Relaxed structures from a DFT study of interstitial C at the ⟨100⟩ edge dislocation in Ta (Im-3m)

They can include metastable forms and reference structures, such as a clean host or a free molecule. Learned potentials proposed many of the starting structures, and made any amorphous part.

The defect in the perfect supercell (CTa252), relaxed in PBEsol with the first 48 atoms held:
253
Lattice="22.9729 0 0 11.4865 20.8855 0 0 0 9.2825" pbc="T T T"
Ta 11.487 2.321 0
Ta 9.846 4.641 0
Ta 13.127 4.641 0
Ta 8.205 6.962 0
Ta 11.487 6.962 0
Ta 14.768 6.962 0
Ta 6.564 9.283 0
Ta 16.409 9.283 0
Ta 21.332 11.603 0
Ta 24.614 11.603 0
Ta 22.973 13.924 0
Ta 22.973 18.565 0
Ta 11.487 0 2.321
Ta 11.487 4.641 2.321
Ta 9.846 6.962 2.321
Ta 13.127 6.962 2.321
Ta 18.05 9.283 2.321
Ta 27.896 9.283 2.321
Ta 19.691 11.603 2.321
Ta 22.973 11.603 2.321
Ta 26.255 11.603 2.321
Ta 21.332 13.924 2.321
Ta 24.614 13.924 2.321
Ta 22.973 16.244 2.321
Ta 11.487 2.321 4.641
Ta 9.846 4.641 4.641
Ta 13.127 4.641 4.641
Ta 8.205 6.962 4.641
Ta 11.487 6.962 4.641
Ta 14.768 6.962 4.641
Ta 6.564 9.283 4.641
Ta 16.409 9.283 4.641
Ta 21.332 11.603 4.641
Ta 24.614 11.603 4.641
Ta 22.973 13.924 4.641
Ta 22.973 18.565 4.641
Ta 11.487 0 6.962
Ta 11.487 4.641 6.962
Ta 9.846 6.962 6.962
Ta 13.127 6.962 6.962
Ta 18.05 9.283 6.962
Ta 27.896 9.283 6.962
Ta 19.691 11.603 6.962
Ta 22.973 11.603 6.962
Ta 26.255 11.603 6.962
Ta 21.332 13.924 6.962
Ta 24.614 13.924 6.962
Ta 22.973 16.244 6.962
Ta 9.846 0 0
Ta 13.128 0.001 0
Ta 9.845 9.28 0.003
Ta 13.128 9.28 0.003
Ta 19.691 9.286 -0.001
Ta 8.201 11.597 0.007
Ta 11.487 11.595 0.007
Ta 14.773 11.597 0.008
Ta 18.053 11.602 0.005
Ta 27.893 11.603 0.004
Ta 9.844 13.915 0.017
Ta 13.13 13.914 0.018
Ta 16.417 13.92 0.011
Ta 19.696 13.922 0.004
Ta 26.25 13.923 0.003
Ta 29.529 13.921 0.01
Ta 14.775 16.238 0.022
Ta 18.052 16.248 0.008
Ta 21.332 16.245 0.001
Ta 24.614 16.246 0.001
Ta 27.896 16.249 0.006
Ta 31.169 16.238 0.017
Ta 16.39 18.567 0.01
Ta 19.696 18.567 0.002
Ta 26.252 18.567 0.002
Ta 29.554 18.568 0.008
Ta 18.044 20.881 0.002
Ta 27.902 20.882 0.001
Ta 11.487 16.221 0.051
Ta 13.05 18.619 0.068
Ta 32.894 18.618 0.063
C 11.486 19.726 1.159
Ta 8.208 -0.002 2.319
Ta 14.764 -0.001 2.319
Ta 18.07 -0.002 2.311
Ta 3.291 2.327 2.304
Ta 6.564 2.316 2.314
Ta 9.846 2.319 2.32
Ta 13.128 2.32 2.32
Ta 16.408 2.317 2.313
Ta 19.684 2.328 2.299
Ta 22.973 2.345 2.27
Ta 4.931 4.645 2.311
Ta 8.21 4.642 2.318
Ta 14.763 4.644 2.317
Ta 18.043 4.646 2.31
Ta 21.329 4.652 2.303
Ta 24.616 4.651 2.303
Ta 6.567 6.962 2.317
Ta 16.406 6.964 2.316
Ta 19.686 6.969 2.313
Ta 22.973 6.97 2.314
Ta 26.259 6.968 2.313
Ta 8.205 9.28 2.323
Ta 11.486 9.274 2.325
Ta 14.768 9.28 2.322
Ta 21.332 9.285 2.318
Ta 24.614 9.285 2.318
Ta 6.559 11.599 2.328
Ta 9.847 11.588 2.328
Ta 13.127 11.588 2.329
Ta 16.413 11.598 2.329
Ta 8.189 13.902 2.339
Ta 11.487 13.884 2.348
Ta 14.784 13.903 2.337
Ta 18.056 13.924 2.326
Ta 27.889 13.924 2.326
Ta 16.417 16.24 2.333
Ta 19.691 16.248 2.323
Ta 26.255 16.248 2.322
Ta 29.529 16.241 2.331
Ta 14.766 18.543 2.348
Ta 31.179 18.543 2.343
Ta 18.044 18.57 2.32
Ta 21.332 18.564 2.321
Ta 24.614 18.565 2.321
Ta 27.902 18.57 2.319
Ta 13.052 20.834 2.256
Ta 32.896 20.833 2.252
Ta 16.392 20.883 2.312
Ta 9.795 16.151 2.361
Ta 13.177 16.151 2.366
Ta 11.487 18.28 2.606
Ta 3.297 0.002 4.623
Ta 6.564 0 4.633
Ta 9.845 -0.001 4.641
Ta 13.128 0 4.641
Ta 16.41 0.001 4.632
Ta 19.677 0.002 4.619
Ta 1.65 2.32 4.585
Ta 4.932 2.324 4.626
Ta 8.205 2.32 4.637
Ta 14.768 2.319 4.637
Ta 18.043 2.325 4.621
Ta 21.323 2.318 4.582
Ta 3.29 4.647 4.619
Ta 6.571 4.644 4.632
Ta 16.402 4.644 4.631
Ta 19.682 4.646 4.618
Ta 22.972 4.636 4.62
Ta 4.929 6.967 4.633
Ta 18.044 6.967 4.632
Ta 21.329 6.964 4.63
Ta 24.616 6.964 4.629
Ta 9.844 9.276 4.647
Ta 13.129 9.276 4.647
Ta 19.689 9.286 4.639
Ta 22.973 9.285 4.636
Ta 26.257 9.285 4.638
Ta 18.054 11.603 4.645
Ta 27.894 11.602 4.645
Ta 19.694 13.925 4.645
Ta 26.253 13.924 4.645
Ta 18.057 16.245 4.649
Ta 21.333 16.246 4.642
Ta 24.614 16.246 4.642
Ta 27.887 16.244 4.647
Ta 16.417 18.559 4.65
Ta 19.69 18.567 4.64
Ta 26.256 18.567 4.64
Ta 29.529 18.561 4.647
Ta 11.486 20.876 4.621
Ta 8.202 11.597 4.654
Ta 11.486 11.585 4.655
Ta 14.773 11.596 4.653
Ta 9.835 13.893 4.669
Ta 13.139 13.891 4.669
Ta 16.42 13.92 4.66
Ta 29.525 13.92 4.659
Ta 11.487 16.19 4.72
Ta 14.787 16.22 4.683
Ta 31.16 16.222 4.68
Ta 13.178 18.54 4.732
Ta 32.77 18.543 4.731
Ta 1.69 0.022 6.872
Ta 21.282 0.025 6.87
Ta 3.3 2.344 6.923
Ta 19.673 2.346 6.92
Ta 22.973 2.376 6.883
Ta 4.935 4.646 6.945
Ta 18.039 4.646 6.943
Ta 21.32 4.675 6.934
Ta 24.625 4.673 6.934
Ta 19.687 6.97 6.95
Ta 22.973 6.981 6.948
Ta 26.258 6.969 6.95
Ta 4.93 0.005 6.956
Ta 8.204 -0.002 6.963
Ta 14.77 -0.001 6.963
Ta 18.043 0.006 6.953
Ta 6.573 2.321 6.956
Ta 9.846 2.319 6.961
Ta 13.127 2.32 6.961
Ta 16.402 2.321 6.954
Ta 8.207 4.642 6.959
Ta 14.766 4.64 6.959
Ta 6.567 6.963 6.958
Ta 16.405 6.963 6.958
Ta 8.203 9.28 6.965
Ta 11.486 9.28 6.967
Ta 14.77 9.28 6.965
Ta 21.331 9.289 6.956
Ta 24.616 9.289 6.956
Ta 6.558 11.599 6.97
Ta 9.844 11.601 6.974
Ta 13.13 11.601 6.974
Ta 16.415 11.599 6.971
Ta 8.197 13.919 6.984
Ta 11.488 13.929 6.983
Ta 14.777 13.919 6.986
Ta 18.058 13.921 6.972
Ta 27.889 13.921 6.971
Ta 9.837 16.246 7.018
Ta 13.136 16.247 7.021
Ta 16.417 16.241 6.982
Ta 19.692 16.246 6.966
Ta 26.255 16.245 6.966
Ta 29.528 16.241 6.977
Ta 11.488 18.575 6.982
Ta 14.783 18.564 6.984
Ta 18.05 18.565 6.971
Ta 21.332 18.565 6.962
Ta 24.615 18.566 6.962
Ta 27.896 18.566 6.97
Ta 31.162 18.563 6.98
Ta 22.972 0.286 8.995
Ta 1.692 2.415 9.243
Ta 21.283 2.414 9.238
Ta 3.281 0.023 9.26
Ta 19.693 0.022 9.255
Ta 4.931 2.325 9.273
Ta 8.205 2.317 9.281
Ta 14.769 2.317 9.28
Ta 18.043 2.326 9.27
Ta 6.571 4.642 9.277
Ta 16.403 4.642 9.277
Ta 3.298 4.664 9.264
Ta 19.676 4.663 9.266
Ta 22.973 4.681 9.255
Ta 4.928 6.967 9.276
Ta 18.046 6.968 9.275
Ta 21.333 6.977 9.275
Ta 24.613 6.977 9.275
Ta 22.974 9.292 9.278
Ta 26.255 9.286 9.281
